First-principles data

crystal & symmetry & method & result \\
\hline
ordered W$_{0.25}$Mo$_{0.75}$ & Immm & r2SCAN & real part of the dielectric function at 633 nm 4.7; ε$_2$ at 633 nm 31 \\
Li-Ag-Al compound Li$_4$Ag$_4$Al & I4/mmm & r2SCAN & imaginary part of the dielectric constant due to interband transitions at 0.5 eV 114; imaginary part of the dielectric constant due to interband transitions at 0.75 eV 49; imaginary part of the dielectric constant due to interband transitions at 1 eV 34; imaginary part of the dielectric constant due to interband transitions at 1.25 eV 23; imaginary part of the dielectric constant due to interband transitions at 1.5 eV 18; imaginary part of the dielectric constant due to interband transitions at 2 eV 7.8 \\
bismuth copper scandium selenide (Bi$_2$CuScSe$_5$) & Cmc2$_1$ & r2SCAN shifted to the HSE06 gap + SOC & n$_∞$ 3.58; high-frequency dielectric constant 12.8; optical constant n at 589 nm 4.33; static electronic birefringence 0.177; Δn(589 nm) 0.466; photon energy at which the direct absorption coefficient reaches 1 μm⁻¹ 1.12 eV \\
Ba-Sr-Au compound Ba$_3$SrAu & Cm & r2SCAN & PDOS(E$_F$) of barium 5d orbitals per eV per atom of Ba 0.80; PDOS(E$_F$) of strontium 4d orbitals per eV per atom of Sr 0.58; PDOS(E$_F$) of gold 5d orbitals per eV per atom of Au 0.030 \\
hafnium manganese antimonide (HfMnSb$_2$) & P-3m1 & r2SCAN & PDOS(E$_F$) of hafnium 5d orbitals per eV per atom of Hf 0.64; PDOS(E$_F$) of manganese 3d orbitals per eV per atom of Mn 0.32; PDOS(E$_F$) of antimony 5s orbitals per eV per atom of Sb 0.012; PDOS(E$_F$) of antimony 5p orbitals per eV per atom of Sb 0.22 \\
yttrium scandium zirconium nitride (Y$_2$ScZrN$_4$) & P2/m & r2SCAN & g(E$_F$) 0.15 per eV per atom \\
Br2 I1 Li2 Rb1 & P2$_1$/m & r2SCAN+rVV10 & hole effective mass at 4° from the c axis 1.0 m0; effective mass of holes in the b direction 3.1 m0; effective mass of holes at 4° to the bc-plane normal 4.2 m0 \\
cesium erbium tantalum chloride (CsErTa$_6$Cl$_{18}$) & P-31c & r2SCAN+rVV10 & in-plane (ab) hole effective mass 49 m0; hole effective mass along the c axis 0.92 m0 \\
rhodium hexafluoride (RhF$_6$) & Pnma & r2SCAN+rVV10 & number of electrons in occupied 4d states per Rh atom 6.1; centre of gravity of the occupied Rh 4d states with respect to the top of the valence band -4.83 eV; number of electrons in occupied 2p states per F atom 5.3; centre of gravity of the occupied F 2p states with respect to the top of the valence band -2.11 eV \\
CaNiGe2 & Cmcm & r2SCAN & ρλ along the worst axis 20.8 ×10⁻¹⁶ Ω m² \\
ordered YZn$_2$Ga$_{0.5}$Al$_{1.5}$ & P-4m2 & r2SCAN & Drude plasma energy ħΩ_p 4.51 eV; root-mean-square Fermi velocity 7.63 ×10⁵ m/s; ρ$_{0λ}$ product 19.9 ×10⁻¹⁶ Ω m²; smallest principal plasma frequency 3.34 eV; maximum Drude plasma frequency 5.00 eV; resistivity scaling figure of merit ρλ for the best axis 17.1 ×10⁻¹⁶ Ω m² \\
Ba3BiAs & Cmmm & r2SCAN+rVV10 & imaginary part of the dielectric constant due to interband transitions at 0.5 eV 1.7; imaginary part of the dielectric constant due to interband transitions at 0.75 eV 1.3; imaginary part of the dielectric constant due to interband transitions at 1 eV 1.3; imaginary part of the dielectric constant due to interband transitions at 1.25 eV 2.3; imaginary part of the dielectric constant due to interband transitions at 1.5 eV 5.5; imaginary part of the dielectric constant due to interband transitions at 2 eV 5.9 \\
C$_5$H$_5$NO$_5$S & P2$_1$2$_1$2$_1$ & r2SCAN+rVV10 & electron effective mass along the b axis 3.3 m0; effective mass of electrons along the crystallographic a axis 13 m0 \\
Hf-Zr-Au compound Hf$_2$ZrAu$_6$ & C2/m & r2SCAN & size of the Zr NMR quadrupolar coupling C$_Q$ 7.94 MHz; highest-frequency Zr NQR line 2.33 MHz \\
double perovskite La$_2$CoRuO$_6$ & - & HSE06 & calculated E$_g$^dir 1.86 eV \\
barium vanadium oxide (Ba$_5$V$_5$O$_{14}$) & C2 & r2SCAN+U & distance between the nearest vanadium and oxygen atoms 1.71 Å; distance between the nearest barium and oxygen atoms 2.66 Å \\
zinc niobium selenide (ZnNb$_2$Se$_4$) & C2/m & r2SCAN & reflectance at 450 nm 40 %; reflectance at 550 nm 34 %; reflectance at 633 nm 33 %; reflectance at 650 nm 32 % \\
cesium technetium hydride (Cs$_3$TcH$_8$) & I-42m & r2SCAN & formation energy -0.29 eV/atom \\
Cu3 P2 S8 & P-3m1 & r2SCAN+rVV10 & g(E$_F$) 0.039 per eV per atom \\
BaMn2F6 & P-31m & r2SCAN+U & EFG tensor eigenvalue V$_{zz}$ for Ba -3.84 ×10²¹ V/m²; η$_Q$(Ba) 0.00; size of the Ba NMR quadrupolar coupling C$_Q$ 21.9 MHz; highest-frequency Ba NQR line 11.0 MHz; EFG tensor eigenvalue V$_{zz}$ for Mn 0.90 ×10²¹ V/m²; η$_Q$(Mn) 0.00 \\
Sc3CrB7 & Cmcm & r2SCAN & mean atomic volume 10.0 Å³/atom \\
zirconium molybdenum oxide (ZrMoO$_5$) & C2/c & HSE06 & calculated E$_g$^dir 3.62 eV; calculated E$_g$ (with SOC) 3.58 eV \\
Mg2Co3Zn & R-3m & r2SCAN & reflectance at 450 nm 55 %; reflectance at 550 nm 55 %; reflectance at 633 nm 61 %; reflectance at 650 nm 61 % \\
Mg-Al compound Mg$_4$Al$_5$ & P6$_3$/mmc & r2SCAN & imaginary part of the dielectric constant due to interband transitions at 3 eV 11; imaginary part of the dielectric constant due to interband transitions at 5 eV 1.7 \\